DFT results

We ran ωB97M-V//ωB97X-D3(BJ) on gaseous TiF(NH3) (name: amminefluorotitanium) (remark: a ground state's spin is unsure) and found that its electronic energy of the doublet relative to the quartet is -0.09 eV.

When Ni_5 on clean β-Mo2N(001) (lowest form found, unreacted with the surface) is calculated with PBEsol (remark: the same calculation in r2SCAN+rVV10 missed its lab check; rests on an intact structure that is metastable against reacting with the surface; the flat form isn't level), the reaction energy for dissociation into adsorbed fragments of 3 and 2 atoms is 0.41 eV.

When the reaction HF(g) → HF(surface, split or whole) on HF-covered Ge(100), 1.6 molecules/nm² adsorbed on the clean p(2×2) buckled-dimer reconstruction (1.28 nm² cell) is calculated with rev-vdW-DF2//r2SCAN+rVV10 (remark: r2SCAN+rVV10 missed its lab check on metals), the coverage-averaged reaction energy, 0 → this coverage is -1.27 eV and the mean energy change of the reaction on going from 0.8 nm⁻² to this coverage is -1.27 eV.

We ran r2SCAN on an ordered alloy with Ge on 1 of 32 Si sites in Si (Fd-3m) (neutral Si31Ge cell of symmetry I-43m, in shear on (111) along [11-2], other stresses relaxed) and found that its relative volume change at 35% shear strain is -4.6 %, its relative volume change at 38.5% shear strain is -5.6 % and its relative volume change at 42% shear strain is -6.5 %.

We ran HSE06 (relaxed in HSE06) on interstitial chlorine in amorphous indium zinc oxide (In:Zn = 5:1) (at a site where it rests at charge -1 as a chloride ion, with Cl bonded to Zn at 2.41 Å, Zn at 2.42 Å, In at 2.83 Å, Fermi level at the conduction band minimum, against ½Cl2) (remark: a learned potential made the glass; not checked against measurements; one site in one model) and found that its defect formation energy, q = -1 is -0.85 eV.

We ran rev-vdW-DF2 on EtCp/Ru(10-11) (0.93 nm² cell) (remark: not checked against measurements) and found that its average formation energy per adsorbate with respect to CH4 and H2 gases, 1.1 adsorbates/nm² is 4.22 eV, its average formation energy per adsorbate with respect to CH4 and H2 gases, 2.2 adsorbates/nm² is 4.57 eV and its average formation energy per adsorbate with respect to CH4 and H2 gases, 3.2 adsorbates/nm² is 4.98 eV.

When the reaction HfCl4 → HfCl3* + Cl* (opening one of the surface's Si-O bonds) on α-cristobalite SiO2(101) with 4.9 Si-H per nm² (1.63 nm² cell, gas at 10 Pa) is calculated with transition-state theory on rev-vdW-DF2//r2SCAN+rVV10 (remark: this method missed its lab check on sticking probabilities; with estimated vibrations), the decadic logarithm of the rate coefficient in s⁻¹ for reaction out of the adsorbed state at 250 °C is -3.0.

When amorphous InGaZnO4 (quenching rate = 270 K/ps) with one O atom replaced by N (at an O site originally bonded to Ga at 1.90 Å, Ga at 2.04 Å, In at 2.12 Å, In at 2.30 Å, Fermi level at the conduction band minimum, against ½N2 and ½O2) is calculated with HSE06 (remark: a learned potential made the glass; not checked against measurements, and a related check on crystals missed; a single hole may be bound too weakly; one site in one model), the defect formation energy, q = 0 is 4.94 eV.

We ran scalar-relativistic LDA on a single gas-phase pair of neutral Kr atoms (lowest electronic state found, head-on collision, by centre-of-mass energy) (remark: the same calculation in r2SCAN missed its lab check on noble gases' repulsion below 80 eV) and found that its distance of closest approach r0 at E = 1 eV is 2.587 Å, its distance of closest approach r0 at E = 3 eV is 2.283 Å, its distance of closest approach r0 at E = 10 eV is 1.911 Å, its distance of closest approach r0 at E = 30 eV is 1.543 Å, its distance of closest approach r0 at E = 100 eV is 1.163 Å and its distance of closest approach r0 at E = 300 eV is 0.872 Å.

We ran r2SCAN+rVV10 on a bilayer of α-In2Se3-type In2S3 (fourfold side down) midway between AbBcA BaAcB and AbBcA CbBaC stacking (sites lettered from the bottom, anions in capitals) (remark: not checked against measurements; rough, as the gap is nearly or fully closed; a layer's own planes slip at some shifts, so it may keep its form only by symmetry) and found that its energy relative to AbBcA BaAcB stacking is 21.07 meV per unit cell, its interlayer spacing d (between the facing atomic planes) is 3.151 Å and its Δφ (electrostatic potential in vacuum, above minus below) is -3169.7 mV.

We ran PBE0-D3(BJ) on the gas-phase reaction BiH2(OSiMe3) → BiH2 + OSiMe3 (remark: not checked against measurements) and found that its bond dissociation enthalpy (BDE) at 298 K is 283.9 kJ/mol and its ΔS(298 K, 1 bar) for the reaction is 162 J/(mol K).

When Na replacing Mg (Na_Mg) in rock-salt MgO (charge -1, no free-carrier scattering, 1e20 defects/cm³) is calculated with r2SCAN + T-matrix and Boltzmann transport (remark: this method missed its lab check on dopants that give free carriers; the defect's scattering is probably a little low), the mean phonon relaxation rate due to defect scattering at 2 THz is 0.051 ns⁻¹, the mean phonon relaxation rate due to defect scattering at 3 THz is 0.29 ns⁻¹, the mean phonon relaxation rate due to defect scattering at 4 THz is 0.95 ns⁻¹, the mean phonon relaxation rate due to defect scattering at 6 THz is 5.1 ns⁻¹, the mean phonon relaxation rate due to defect scattering at 8 THz is 36 ns⁻¹ and the mean phonon relaxation rate due to defect scattering at 12 THz is 81 ns⁻¹.

We ran rev-vdW-DF2 on NH3 adsorbed on Ru/Si-terminated CsCl-type RuSi(110) (remark: this method missed its lab check on binding energies) and found that its adsorption free energy in the harmonic approximation at 200 °C and 10 Pa is 0.14 eV, its adsorption free energy in the harmonic approximation at 300 °C and 10 Pa is 0.36 eV and its adsorption free energy in the harmonic approximation at 400 °C and 10 Pa is 0.57 eV.

When Ti3O5 (C2/m) is calculated with rev-vdW-DF2 (remark: not checked against measurements), the Gibbs free energy of formation at 200 °C from solid Ti and O2 gas at 1 bar (harmonic approximation) is -2.837 eV/atom, the Gibbs free energy of formation at 300 °C from solid Ti and O2 gas at 1 bar (harmonic approximation) is -2.778 eV/atom and the Gibbs free energy of formation at 400 °C from solid Ti and O2 gas at 1 bar (harmonic approximation) is -2.719 eV/atom.

We ran PBEsol + Boltzmann transport with a constant mean free path on Y5Pt3 (P63/mcm) (r2SCAN structure) (remark: not checked against measurements) and found that its three-axis average of the transverse orbital MR at a field-mean free path product of 100 T nm is 2.5 %, its three-axis average of the transverse orbital MR at a field-mean free path product of 1000 T nm is 52 %, its ordinary (orbital) longitudinal magnetoresistance averaged over three axes at a field–mean-free-path product of 100 T nm is 1.2 % and its ordinary (orbital) longitudinal magnetoresistance averaged over three axes at a field–mean-free-path product of 1000 T nm is 22 %.

When O on N's site next to a vacancy of N in Si2N2O (Cmc21) (charge 0, atom: O with 2 Si at 1.64 to 1.66 Å, part of the defect) is calculated with r2SCAN ΔSCF (remark: such values missed their lab check), the ΔBE(O 1s) vs. defect-free bulk is 0.35 eV, the initial-state contribution to the O 1s core-level shift relative to the perfect crystal is 0.44 eV and the screening contribution to the O 1s binding-energy shift with respect to the pristine crystal is -0.09 eV.

When O replacing P (O_P) in zinc-blende AlP (charge -1, O relaxed off the site, no free-carrier scattering, 1e20 defects/cm³) is calculated with r2SCAN + T-matrix and Boltzmann transport (remark: this method missed its lab check on dopants that give free carriers; the defect's scattering is probably a little low), the mean phonon scattering rate at 1 THz due solely to defect-induced IFC changes is 0.23 ns⁻¹, the mean phonon scattering rate at 1.5 THz due solely to defect-induced IFC changes is 1.4 ns⁻¹, the mean phonon scattering rate at 2 THz due solely to defect-induced IFC changes is 5.6 ns⁻¹, the mean phonon scattering rate at 3 THz due solely to defect-induced IFC changes is 67 ns⁻¹, the mean phonon scattering rate at 4 THz due solely to defect-induced IFC changes is 100 ns⁻¹ and the mean phonon scattering rate at 6 THz due solely to defect-induced IFC changes is 150 ns⁻¹.

We ran HSE06 on r2SCAN geometries on 30° Shockley partials in GaSb (F-43m) (Burgers vector 1/6⟨112⟩, line along ⟨110⟩, glide plane (111), core structure: Ga core: glide set, with its core atoms paired along the line; Sb core: glide set, unreconstructed, dipole array with cores 21 Å apart) (remark: the same calculation in r2SCAN missed its lab check; the cell has little or no gap, so it may not be converged; the structures' cores lie at unlike spacings) and found that its mean dislocation core energy difference from the lowest r2SCAN structure, averaged over Ga and Sb cores is 0.057 eV/Å.

When N replacing Si (N_Si) in Ti5Si3 (P63/mcm) is calculated with PBEsol + defect scattering theory (remark: not checked against measurements; only the initial slope, as a whole at.% may add far less), the direction-averaged residual resistivity per atomic percent in the dilute limit is 25.9 μΩ cm per at.%.

When gaseous PtH(NH2)Cl2(CO) is calculated with ωB97X-D3(BJ), the μ_tot is 1.08 D.

We ran ωB97M-V/SMD//B3LYP-D4 on the first intermediate in the aqueous cleavage of the B-O bond of B(OH)2-OSi(OH)3 (a cluster model of borosilicate glass) by water (helped by H2SO4) (3 further explicit waters, etchant at 1 mol/L, its parts already together, associative path; at this point: adduct) and found that its Wiberg bond index of the B–O bond to the leaving group is 0.76, its charge of the central B in Knizia's intrinsic atomic orbital scheme is 0.91 e and its leaving O atom charge (IAO) is -0.88 e.

We ran r2SCAN-D4//ωB97X-D3(BJ) on the gas-phase dissociative electron attachment e⁻ + ZnMe(CH2tBu) → ZnMe⁻ + CH2tBu (remark: not checked against measurements) and found that its thermochemical onset at 0 K is 2.07 eV.

We ran optB88-vdW//r2SCAN+rVV10 on tricarbonyl(1,3-cyclohexadiene)ruthenium adsorbed on a full inhibitor layer of butanal (bound by butanal → C4H7O* + ½ H2; 5.6 per nm²), less one molecule per cell, on clean TiN(100) (1.78 nm² cell) (remark: not checked against measurements; its electronic state is in doubt) and found that its ΔE_ads for the molecularly adsorbed state (negative = stable) is -0.76 eV.

We ran HSE06 on r2SCAN+rVV10 geometries on Ce-substituted Hf0.5Zr0.5O2 (monoclinic, P21/c) with a Ce cation fraction of 6.25% (clamped to the polar phase's (001) plane at -2% biaxial strain, in its own lowest orientation, one quasi-random Hf15Zr15Ce2O64 cell) (remark: not checked against measurements) and found that its highest occupied energy level vs. that of the ferroelectric Pca2_1 film, aligned on the anions is -0.11 eV and its conduction-band offset relative to the polar Pca21 film (anion-aligned) is 0.08 eV.

When a Zn atom (bonded to 4 O; 3.89 Å from the defect) (the higher in shift of 2 such) at an O vacancy holding one H (charge -1; as H on metal; the missing O was bonded to 1 In and 3 Zn; nearest metals Ga at 1.5 Å, In at 1.8 Å, Zn at 2.5 Å, Zn at 2.6 Å and Zn at 3.3 Å) in amorphous In-Ga-Zn oxide (In:Ga:Zn = 1:1:4) is calculated with r2SCAN (remark: not checked against measurements; a learned potential made the glass; metals trap two of the electrons, and in HSE06 such forms are almost never as stable as charge +1; without the cell's charged background, about 0.2 eV higher per unit of positive charge; with the core hole its sign may differ), the initial-state chemical shift of the Zn 1s binding energy from its mean in the defect-free film is 0.34 eV and the initial-state contribution to the Zn 1s binding energy shift, referenced to the same atom with no defect present is -0.14 eV.

We ran PBEsol ΔSCF on r2SCAN geometries on an O atom (bonded to 2 Hf at 2.10 to 2.14 Å and 2 W at 2.17 Å; 1.5 Å into the orthorhombic Hf0.5Zr0.5O2 from the electrode's outer plane that the polarization points towards) in a stack of orthorhombic Hf0.5Zr0.5O2 between W(001) electrodes (remark: atoms' shifts narrowly missed their lab check; one small model of the interface; the shift's zero is unsure by a few tenths of an eV) and found that its O 1s photoelectron peak shift in binding energy, zeroed at the mean line 3 to 5.5 Å into the orthorhombic Hf0.5Zr0.5O2 from the metal is 0.22 eV, its initial-state part of the O 1s shift (relative to the mean line 3 to 5.5 Å from the metal in the orthorhombic Hf0.5Zr0.5O2) is 0.70 eV and its final-state (screening) part of the O 1s shift (relative to the mean line 3 to 5.5 Å from the metal in the orthorhombic Hf0.5Zr0.5O2) is -0.48 eV.

When an O atom (bonded to 1 In, 1 Ga and 1 Zn; 2.76 Å from the defect) at an O vacancy holding two H (charge 0; as two H on metals; the missing O was bonded to 4 In; nearest metals In at 1.9 Å, In at 2.2 Å, In at 2.4 Å, In at 2.4 Å and Ga at 3.4 Å) in non-crystalline In–Ga–Zn oxide with [In]:[Ga]:[Zn] = 3:1:2 is calculated with HSE06 on r2SCAN geometries (remark: such values missed their lab check; a learned potential made the glass), the ¹⁷O quadrupole coupling C_Q (eQV_zz/h) is 4.27 MHz.

When the reaction Si-Si + H2 → Si-H + H-Si of one molecule with one Si-Si bond in a-Si:H with 10 at.% H (H12Si108 model) (at one 2.33 Å bond picked as typical, with the attacked Si bonded to 4 Si, and the leaving Si to 4 Si at angles of 89°, 111° and 134° to the bond) is calculated with r2SCAN on r2SCAN+rVV10 geometries (remark: the same calculation in r2SCAN+rVV10 missed its lab check on reaction energies; a learned potential made the glass; some cells of the glass have a lower form), the reaction energy relative to the gas-phase molecule and the pristine glass (negative = exothermic) is 1.02 eV.

We ran r2SCAN ΔSCF on HSE06 geometries on a Si atom (bonded to 2 O at 1.62 to 1.63 Å and 2 Si at 2.40 to 2.43 Å; 1.4 Å from the defect's centre; 0.1 Å into the amorphous SiO2 from the interface) at an O vacancy (charge 0; 1.4 Å into the amorphous SiO2 from the interface) in a stack of Si(001) with an overlayer of SiO2 (remark: atoms' shifts narrowly missed their lab check; one small model of the interface; the frozen core made Si's shifts 12% too large in test molecules) and found that its Si 2p BE shift vs. the same atom without the defect is -0.45 eV.

When the reaction [C4H9S]* + MoCl5 → Cl* + [C4H9S]MoCl4 at a full inhibitor layer of butanethiol (bound by BuSH + OH* → C4H9S* + H2O; 5.6 per nm²) on model native oxide of Cu: Cu2O(100), bridging OH coverage 5.6 per nm² (1.43 nm² cell, gas at 10 Pa) is calculated with transition-state theory on optB88-vdW//r2SCAN+rVV10 (remark: not checked against measurements; a higher saddle may lie on the way; a surface atom is drawn up, over an unknown barrier; from a constrained structure, not a true saddle; includes a rearrangement of the surface; the top may be a constrained point on the way into the layer; with estimated vibrations), the log10 of the probability of reaction per gas-surface collision at 400 °C is -20.5.

We ran PBEsol + non-self-consistent spin-orbit coupling on rescaled r2SCAN geometries on a freestanding 2.97 nm (111) film of Nb (Im-3m) (31 atomic layers, 300 K, current along [1-21]) (remark: not checked against measurements; a slightly lower magnetic state may exist) and found that its width-normalized ballistic conductance is 28.1 G₀/nm, its Sharvin conductance per unit cross section GSh/A is 0.740 ×10¹⁵ S/m², its per-area ballistic conductance ratio (G/A)/(G/A)_bulk is 0.385 and its σ/σ_bulk (same constant τ) is 0.181.

When the reaction [C2H3O2]* + MoOF4 → F* + [C2H3O2]MoOF3 at a full inhibitor layer of acetic acid (bound by AcOH + NH2* → C2H3O2* + NH3; 4.3 per nm²) on a-Si3N4 with 4.3 NH2/nm² and 4.3 NH/nm² (1.16 nm² cell) is calculated with r2SCAN+rVV10 (remark: not checked against measurements; its edge-sharing tetrahedra may be unusually reactive; one patch of a glass that a learned potential made; the slab has a lower form), the reaction energy between isolated reactants and isolated products is -0.22 eV.